First-principles data

[DFT-PBEsol] VTi3Si4 (space group Pm, no. 6), at 15 GPa: mean atomic volume = 13 Å^3/atom
[DFT (LDA)] ScInN2 (space group P3m1, no. 156), at 3 GPa: mean atomic volume = 14 Å^3/atom
[DFT-PBE] TlCo3N (space group Pm-3m, no. 221), spins alternating (111) planes: mean atomic volume = 12 Å^3/atom
[SevenNet-0 (machine-learned potential)] EuZnAlP2 (space group P21/m), +2.25% uniaxial strain along [010]: mean atomic volume = 20 Å^3/atom